DFT results

optB86b-vdW on r2SCAN geometries gives Ge_i in niobium boride NbB2 in P6/mmm, No. 191 (remark: not checked against measurements; it pushes an atom of B off its site) a dissolution energy of Ge, referenced to bulk Ge of 9.19 eV.
RPBE on r2SCAN geometries predicts that Na on Si's site in Ti3SiC2 in P63/mmc (remark: not checked against measurements) has a defect formation energy of dissolved Na, chemical potentials fixed by bulk Na and bulk Si of 2.84 eV.
HSE06 on r2SCAN geometries predicts that an Al atom dissolved interstitially in amorphous Ge2As3Se5 (total charge +1, E_F halfway between the band edges, sample mean over cells with the metal at each cell's lowest-energy site) (remark: not checked against measurements; a learned potential made the glass; the guest binds to a flaw of the glass in some cells) has a solution energy relative to a free Al atom of -4.57 eV.
RPBE on rescaled r2SCAN geometries gives interstitial Br in ZrN in Fm-3m (most stable site, Br takes a site of N and pushes that atom out, Br next to 4 N and 6 Zr, host N displaced off the lattice sites, Br taken from Br2 gas) (remark: not checked against measurements; the small cell strains the interstitial, raising its energy) an energy of solution ΔE_sol (ZPE not included) of 8.98 eV and a solution energy including r2SCAN zero-point energy of 9.02 eV.
PBEsol on r2SCAN geometries gives an extra Co atom in amorphous ZnSnO3 (charge +3, Fermi level at mid-gap, mean over cells' lowest sites) (remark: not checked against measurements; a learned potential made the glass) a dissolution energy relative to bulk Co of -1.50 eV and a solution energy relative to a free Co atom of -7.32 eV.
r2SCAN+rVV10 on rescaled r2SCAN geometries gives sulfur trapped by the nitrogen vacancy in tantalum nitride Ta2N in P-31m, No. 162 (lowest-energy N site, S coordinated by 6 Ta, vacancy formation energy included, S referenced to S2 gas and N to the pure element) (remark: not checked against measurements) an energy of solution ΔE_sol (ZPE not included) of 2.81 eV and a solution energy including r2SCAN zero-point energy of 2.88 eV.
PBEsol on r2SCAN geometries predicts that Co_i in molybdenum silicide MoSi2 in I4/mmm, No. 139 (remark: not checked against measurements; may not be converged with the cell's size) has a dissolution energy of Co, referenced to bulk Co of 2.10 eV.
PBEsol on rescaled r2SCAN geometries gives sulfur trapped by the aluminum vacancy in intermetallic ScAl in Pm-3m, No. 221 (S coordination: 1 Al + 4 Sc, incl. E_f(V_Al) vs. elemental Al, S source: H2S, H2 released) (remark: not checked against measurements) an energy of solution ΔE_sol (ZPE not included) of -0.25 eV and a solution energy including r2SCAN zero-point energy of -0.33 eV.
PBEsol on r2SCAN geometries predicts that Pt_Ti in titanium boride TiB2 in P6/mmm, No. 191 (chemical potentials bounded by the elemental phases or spontaneous vacancy formation, competing compounds not considered) (remark: not checked against measurements; may not be converged with the cell's size) has a Pt impurity formation energy in the Ti-rich limit, referenced to bulk Pt of 5.92 eV and a Pt impurity formation energy in the B-rich limit, referenced to bulk Pt of 2.53 eV.
DFT-r2SCAN gives boron trapped by the tungsten vacancy in tungsten carbide WC in P-6m2, No. 187 (B uptake from B2H6 with H2 evolution, at a site bordered by 2 C, counting the cost of creating the vacancy by moving one W to its elemental phase) (remark: not checked against measurements) an energy of solution ΔE_sol (ZPE not included) of 5.52 eV and a ZPE-corrected solution energy of 5.20 eV.
PBEsol on r2SCAN geometries gives a single Pd atom inserted into an amorphous SiN:H network with 20 at.% H (for q = 0, averaged over cells with only the lowest-energy site of each counted) (remark: not checked against measurements; the glass is a bond-switching model; the guest binds to a flaw of the glass in some cells) a dissolution energy relative to bulk Pd of 0.94 eV and a solution energy relative to a free Pd atom of -3.50 eV.
DFT-r2SCAN predicts that Au on N's site in V2N in P-31m (the lowest of the inequivalent sites, rich limits set by the pure elements or spontaneous vacancies, ignoring other compounds) (remark: not checked against measurements) has an Au impurity formation energy in the V-rich limit, referenced to bulk Au of 4.80 eV and an Au impurity formation energy in the N-rich limit, referenced to bulk Au of 8.08 eV.
rev-vdW-DF2 on r2SCAN+rVV10 geometries gives one He atom in a-TiSi2O6 (guest in the most stable position of one cell, its centre 3.04 Å from the nearest atom of the empty glass, nearest guest–host pair He–O at 3.03 Å) (remark: not checked against measurements; a learned potential made the glass) a ΔE_sol (free gas → dissolved state, negative if exothermic) of -0.04 eV.
DD-PBE0 on r2SCAN geometries predicts that one Be interstitial in carbon-doped oxide (SiCOH) with one in four bridges being CH2 (for q = 0, averaged over cells with only the lowest-energy site of each counted) (remark: not checked against measurements; the glass is a bond-switching model) has a solution energy relative to a free Be atom of -2.77 eV.
DD-PBE0 on r2SCAN geometries gives an extra Sn atom in phosphosilicate glass with one P to eight Si (charge 0, mean over cells' lowest sites) (remark: not checked against measurements; the glass is a bond-switching model) a solution energy relative to a free Sn atom of -1.20 eV.
PBE0-D3(BJ) on r2SCAN+rVV10 geometries predicts that one NO molecule in amorphous SiO2 of low density (at one cell's lowest site, centred 3.28 Å from the nearest atom of the undisturbed glass, closest contact N to O 3.12 Å) (remark: not checked against measurements; the glass is a bond-switching model; the search can miss sites where the gas takes an electron or reacts) has a ΔE_sol (free gas → dissolved state, negative if exothermic) of -0.25 eV.
PBEsol on rescaled r2SCAN geometries gives carbon trapped by the titanium vacancy in titanium nitride TiN in Fm-3m, No. 225 (C neighboring 1 N, matrix N moved off the regular sites, counting the energy to form the vacancy, diamond as C source, removed Ti sent to its elemental reservoir) (remark: not checked against measurements) an energy of solution ΔE_sol (ZPE not included) of 8.11 eV.
RPBE on r2SCAN geometries gives Ti_Nb in niobium nitride Nb2N in P-31m, No. 162 (remark: not checked against measurements) a defect formation energy of dissolved Ti, chemical potentials fixed by bulk Ti and bulk Nb of -0.68 eV.
rev-vdW-DF2 on r2SCAN+rVV10 geometries predicts that one HF molecule in silicon-rich hydrogenated amorphous silicon nitride (SiN:H) with 13% H (modelled as Si52N56H16) (at one cell's lowest site, centred 2.29 Å from the nearest atom of the undisturbed glass, closest contact H to N 1.62 Å) (remark: not checked against measurements; the glass is a bond-switching model; for the intact gas, which may also react with the glass) has a ΔE_sol (free gas → dissolved state, negative if exothermic) of -0.74 eV.
r2SCAN+rVV10 on r2SCAN geometries predicts that an Mo atom dissolved interstitially in amorphous Na2Si2O5 (for q = 0, averaged over cells with only the lowest-energy site of each counted) (remark: not checked against measurements; a learned potential made the glass) has a dissolution energy relative to bulk Mo of 3.58 eV and a solution energy relative to a free Mo atom of -2.41 eV.
RPBE on r2SCAN geometries predicts that a bismuth atom occupying an aluminum lattice site in NiAl in Pm-3m (remark: not checked against measurements) has a defect formation energy of dissolved Bi, chemical potentials fixed by bulk Bi and bulk Al of 3.42 eV.
optB86b-vdW on r2SCAN geometries gives Ge_N in molybdenum nitride Mo2N in I41/amd, No. 141 (remark: not checked against measurements; the host's order may not be its lowest; the perfect host can distort, which makes this less sure) a solution energy of Ge relative to bulk Ge and N2 of 4.84 eV.
PBEsol on r2SCAN geometries gives Ir on N's site in TaN in P-62m (remark: not checked against measurements; may not be converged with the cell's size) a solution energy of Ir relative to bulk Ir and N2 of 8.24 eV.
PBEsol on rescaled r2SCAN geometries predicts that interstitial B in Ta2AlC in P63/mmc (most stable site, B takes a site of C and pushes that atom out, B next to 6 Ta, host C displaced off the lattice sites, B taken from B2H6 with release of H2) (remark: not checked against measurements; the lowest interstitial has a host atom off its site, which may take a high barrier to reach; in the undisturbed crystal it would dissolve less, bind to vacancies more strongly and perhaps move faster) has an energy of solution ΔE_sol (ZPE not included) of 1.23 eV and a solution energy including r2SCAN zero-point energy of 0.93 eV.